Computed values

Formula; System; Functional; Net spin on all the B atoms [electrons]; Net spin on all the C atoms [electrons]; Net spin on all the N atoms [electrons]
c-boron nitride; vacancy–C complex (Vac(B)–C(B)), q = +1, S = 3/2, approximate Cs symmetry; DD-PBE0 on HSE06 geometries; -0.04; -0.01; 3.04